DFT results

We ran DFT-HSE06 on ordered Ta₀.₅Nb₀.₅As (Imm2, #44) and found that its volume per atom is 17.1 Å3/atom. We ran optPBE-vdW on intermetallic Co₃Zn₂Sn (P3̄m1, #164) and found that its near-Fermi-level density of states (DOS, window half-width ≈ 0.2 eV) is 0.498 states/eV per atom. We ran HSE06+D3(BJ) on α-N (Pa-3) (+2.25% shear strain between [001] and [110]) and found that its CBM effective mass is 1.52 mₑ. When Ge₃Te₄ (R3̄m, #166) (pressurized to 1 GPa) is calculated with rev-vdW-DF2, the volume per atom is 27.0 Å3/atom. When K2UO4 (I4/mmm) (+2% biaxial strain in the (100) plane) is calculated with DFT-r2SCAN, the lowest zone-center optical phonon frequency (negative if imaginary) is 92.39 cm-1, the direction-averaged optical dielectric constant is 3.513 and the polarization-averaged long-wavelength refractive index is 1.874. When CoNi2In3 (P4/mmm) is calculated with DFT-r2SCAN, the bulk modulus B0 is 126 GPa. We ran GAM on LaMoN3 (P21/m) (+2% biaxial strain in the (001) plane) and found that its volume per atom is 17.6 Å3/atom. We ran MACE-MPA-0 (machine-learned potential) on Cr₃Ge (chromium germanide) (Pm3̄n, #223) and found that its volume per atom is 12.1 Å3/atom. When intermetallic FeNiCu₂ (I4̄m2, #119) (constrained to the FePtCu₂ lattice) is calculated with HSEsol, the near-Fermi-level density of states (DOS, window half-width ≈ 0.2 eV) is 0.198 states/eV per atom, the spin polarisation near the Fermi level is 20.62 % and the highest spin magnetic moment among all atomic sites is 3.574 Bohr magnetons. When ordered Sn₀.₂₅Si₀.₇₅S₂ (C2, #5) is calculated with DFT-PBEsol, the volume per atom is 23.2 Å3/atom. When intermetallic W₂Ru₇Ni (P3m1, #156) is calculated with DFT (LDA), the near-Fermi-level density of states (DOS, window half-width ≈ 0.2 eV) is 0.904 states/eV per atom. We ran DFT-HSE06 on Si₃O₄ (P2₁/c, #14) and found that its theoretical band gap Eg is 1.06 eV. We ran DFT-PBEsol on CuInBr4 (I-4) (remark: doubtful: two programs disagree under PBEsol) and found that its volume per atom is 30.7 Å3/atom. When intermetallic BaAg₂Pd (Cmcm, #63) ((100)-plane biaxial strain: +0.8%) is calculated with DFT-PBEsol, the theoretical band gap Eg is 0.00 eV. We ran optB88-vdW on ordered Al₀.₂₅Ga₀.₇₅As₀.₂₅Sb₀.₇₅ (P3m1, #156) (remark: doubtful: it includes the strain energy of another functional's geometry) and found that its formation energy per atom is -0.19 eV atom⁻¹. When TlCoF₆ (thallium cobalt fluoride) (R3̄, #148) is calculated with PBEsol+SOC, the highest spin magnetic moment among all atomic sites is 3.060 Bohr magnetons and the largest orbital moment magnitude on any atom is 0.229 Bohr magnetons.